DFT results

- CaPtIn2 (Cmcm, orthorhombic): r2SCAN net moment 0.00 μB per atom
- Li3Mg4Ge4 (P-43m, cubic): r2SCAN net moment 0.00 μB per atom
- Zr2GeWN6 (R3): r2SCAN net moment 0.00 μB per atom
- RbSrLaTi3O9 (Cm): r2SCAN net moment 0.00 μB per atom
- ScTaO4 (I41md): PBEsol net moment 0.00 μB per atom
- PbGa2Sb2O7 (R32, rhombohedral): r2SCAN net moment 0.00 μB per atom
- Tl2PbSiS4 (Cm, monoclinic): r2SCAN+rVV10 net moment 0.00 μB per atom
- Na4Te3 (I-43d): r2SCAN+rVV10 net moment 0.29 μB per atom